Simulation summary

crystal  case  method  remark  energy of the initial state relative to the neutral dangling bond alone and NH3 in the gas [eV]  energy of the transition state relative to the neutral dangling bond alone and NH3 in the gas [eV]  energy of the final state relative to the neutral dangling bond alone and NH3 in the gas [eV]
Ge dangling bond with three Ge back-bonds in the near-interface region of Ge(001) covered by GeO2  1.5 Å into the Ge from interface 2, total charge 0, reaction: Ge• + NH3 → Ge-NH2 + H  DFT-HSE06  one path at one site in one model; the bonds that change differ from those named; the released atom ends up bonded, not free; an end point may not be fully relaxed; may include a change elsewhere in the stack; not checked against measurements  0.11  1.54  0.42